First-principles data

Compound & Space group & Theory & Lowest optical phonon at the zone centre (negative if imaginary) [cm⁻¹] \\
\hline
tetragonal NbPd & P4/nmm, no. 129 & PBEsol & 135.9 \\